Simulation summary

* PbGeF₄ (space group P4/nmm, No. 129): r2SCAN+rVV10 net moment 0.00 μB/atom
* Li₂(OH)Cl (space group Cmcm, No. 63): r2SCAN+rVV10 net moment 0.00 μB/atom
* YAlC (yttrium aluminum carbide) (space group Cmcm, No. 63): DFT-r2SCAN net moment 0.00 μB/atom
* AgBrCl₄ (space group C2/c, No. 15): DFT-PBE net moment 0.00 μB/atom
* CaRh2B (space group P6222): DFT-r2SCAN net moment 0.00 μB/atom
* Tm2O2Te (space group P-3m1): DFT-r2SCAN (remark: 4f moments left out) net moment 0.00 μB/atom
* NiP2O6 (space group C2/c): r2SCAN+U net moment 0.00 μB/atom
* 2H-PbI₂: r2SCAN+rVV10 net moment 0.00 μB/atom